compound  symmetry  case  method  remark  E_surf [J/m²]
La2RuN3  #15  (011) slab  r2SCAN+rVV10  -  1.27
TlIn2I3  #164  (20-21) slab  r2SCAN+rVV10  -  0.24
CaSb2S4  #12  (10-1) slab  r2SCAN+rVV10  -  0.24
Cs2Rb3KTa2O8  #146  (10-10) slab  r2SCAN meta-GGA  -  0.24
Cs2TlAs4P3  #9  (10-1) slab  r2SCAN+rVV10  -  0.22
Sn3SbTe2  #164  (01-13) slab  r2SCAN+rVV10  -  0.42
Mg2Ni4Cr3Mo3O24  #38  (100) slab  r2SCAN meta-GGA  -  0.85
NaLiSn2Br3Cl3  R3  (01-12) surface  r2SCAN+rVV10  -  0.17
PdF2-type CoF2  -  (201) slab  r2SCAN meta-GGA  -  0.71
marcasite-type RuP2  -  (101) slab  r2SCAN meta-GGA  -  1.63
TiPdPb  #42  (311) slab  r2SCAN meta-GGA  may be polar  1.27
Sc3Os3Ge2Si  P-62m  (10-10) surface  r2SCAN meta-GGA  -  2.19
CsBa2GeO4F  I4/mcm  (100) surface  r2SCAN meta-GGA  -  0.60
AgCdAuGeTe4  #82  (211) slab  r2SCAN meta-GGA  -  0.27
GdTaO3  #4  (011) slab  r2SCAN meta-GGA  may be polar  1.56
InBi2  #164  (11-20) slab  r2SCAN+rVV10  -  0.49
LiLuMg18Se16S4  P4/m  (130) surface  r2SCAN+rVV10  -  0.53
Ta3N  #167  (01-12) slab  r2SCAN meta-GGA  -  2.69
Sb4Se5S  R3m  (0001) surface  r2SCAN+rVV10  -  0.16
Rb2MoO4  #12  (001) slab, alternative slab cut  r2SCAN meta-GGA  -  0.31
MnFe6Co2  #12  (31-1) slab  r2SCAN meta-GGA  -  2.54
Ti2Be2C3  P-3m1  (0001) surface  r2SCAN meta-GGA  -  1.56
full-Heusler Fe2VAl  -  (100) slab, without spin polarization  r2SCAN meta-GGA  may be polar  3.85
Al4Si3O12  #12  (100) slab  r2SCAN meta-GGA  -  0.99